Compound & Symmetry & System & Theory & Remark & Result & measured \\
\hline
Ga$_2$AlAs$_3$ & P3m1 & Bi dopant on an As site (Bi$_\text{As}$) (next to 4 Ga), substituted fraction x = 1/12 & HSE06@PBE & - & calculated largest energy gap near the Fermi level 0.752 eV; calculated electronic gap between occupied and empty levels 0.752 eV & - \\
ordered CdS$_{0.75}$Te$_{0.25}$ & R-3m & (11-20) slab, 9.7 Å thick layer & r²SCAN+D3(BJ)-ATM & - & density of states within about 0.2 eV of the Fermi energy 0.138 states/eV per atom & - \\
MnFe6 & C2/m & (001) surface, 7.2 Å film & PBEsol & doubtful & WF 4.56 eV & - \\
ordered Sn$_{0.3}$Ge$_{0.4}$Si$_{0.3}$ & R3m & neutral Ge antisite on the Sn site (Ge$_\text{Sn}$) (next to 1 Ge and 3 Si), vs. pure elements, 30 atoms/cell & PBEsol & - & energy of formation -0.16 eV & - \\
Zn2PI & R3m & sheet, 3 layers & PBE+D3(BJ) & - & hole effective mass m$_h$* harmonically averaged over directions 0.180 mₑ & - \\
Ag$_3$Al$_4$ & I4/mmm & - & EAM (force field) & - & elastic stiffness constant C$_{44}$ 36.96 GPa; ν$_H$ 0.356 & - \\
PtPdSi2 & Pmn21 & (100) surface, 5.3 Å film & r2SCAN & doubtful: it includes the strain energy of another functional's geometry & specific surface energy 1.47 J m-2 & - \\
Ti$_2$O (dititanium oxide) & - & (10-11)-oriented slab, roughly 11 Å in thickness, outermost Ti sites occupied by Co & HSE06 & doubtful: this k-mesh is coarse for a metal & WF 4.33 eV & - \\
InSb (indium(III) antimonide) & - & (110)-oriented slab, roughly 9 Å in thickness, outermost Sb sites occupied by As & HSE06@PBE & - & electron affinity 4.05 eV & - \\
WMoN2 & P3m1 & neutral N vacancy (site 3 of 4), 32-atom cell & PBEsol & - & density of states within about 0.4 eV of the Fermi energy 0.371 states/eV per atom & - \\
In$_5$Ga$_3$Te$_2$Se$_2$S$_4$ & P3m1 & - & r²SCAN+D3(BJ)-ATM & - & hole effective mass m$_h$* harmonically averaged over directions 0.337 mₑ & - \\
LiRh$_2$Si$_2$ & P4/mbm & neutral missing Si atom (v$_\text{Si}$), supercell of 30 atoms & LDA & - & density of states within about 0.4 eV of the Fermi energy 0.259 states/eV per atom & - \\
ZrO2 & P42/nmc & - & r²SCAN+D3(BJ) & - & calculated direct band gap 4.721 eV & ZrO2 (tetragonal, P42/nmc): smallest direct gap 5.87 eV (film, nanostructure, 5 nm layers in Al2O3 nanolaminate, Al2O3 absorption subtracted, optical transmission and reflection) \\
ordered HgS$_{0.5}$Se$_{0.5}$ & P3m1 & neutral missing S atom (v$_\text{S}$), vs. pure elements, 36 atoms/cell & PBE+D3 & doubtful: it includes the strain energy of another functional's geometry & energy of formation 1.31 eV & - \\
Hg$_2$Zn$_2$S$_3$Se & P3m1 & neutral Zn antisite on the Hg site (Zn$_\text{Hg}$) (next to 1 S and 3 Se), supercell of 32 atoms & r2SCAN & - & mean outward relaxation of the nearest neighbours around the defect -0.168 Å; largest displacement of a host atom 0.275 Å & - \\
Li$_2$GaPTe & P4/mmm & Sn dopant on a P site (Sn$_\text{P}$), substituted fraction x = 1/5 & PBEsol & doubtful & density of states within about 0.4 eV of the Fermi energy 0.262 states/eV per atom & - \\
MoCoNiSi$_3$ & R3m & Fe dopant on a Co site (Fe$_\text{Co}$), 14.3% Fe-doped & PBEsol & - & lattice constant a 3.781 Å; unit-cell edge length c 19.43 Å; average of the 8 shortest interatomic distances from the doping site 2.334 Å; change in average atomic volume 0.115 % & - \\
Sb$_2$AsClBr$_2$ & Pmn2$_1$ & 2D slab, 1-layer & MACE-MPA-0+D3(BJ) (machine-learned potential) & doubtful: the cell's symmetry or starting geometry may have kept it from a lower structure & E$_{form}$ -0.44 eV per atom & - \\
IrCoSi2 & P21 & (001) surface, 9.2 Å film & PBEsol & - & WF 4.72 eV & - \\
InAlAsSb & Pmm2 & - & PBE & - & calculated electronic gap between occupied and empty levels 0.046 eV & - \\
zinc-blende CdSe & F-43m & (110) surface, 6.6 Å film & r2SCAN & - & calculated band gap E$_g$ 1.87 eV & bulk CdSe (zincblende, F-43m): band gap 1.7 eV (300 K) \\
PbSi2C3 & Imm2 & Ga substituting for Si, 1 in 10 & PBE & - & substitution energy E$_{sub}$ 1.97 eV & - \\
Nb2WCN2 & Amm2 & - & r2SCAN & - & E$_{form}$ -0.76 eV per atom & - \\
Si$_3$CO$_8$ & C2 & Al dopant on a Si site (Al$_\text{Si}$) (site 2 of 2), substituted fraction x = 1/12 & HSEsol & - & calculated largest energy gap near the Fermi level 6.907 eV; calculated electronic gap between occupied and empty levels 0.357 eV; net magnetic moment of the simulation cell (spin only) 1 μ_B; largest atomic spin magnetic moment 0.255 μ_B & - \\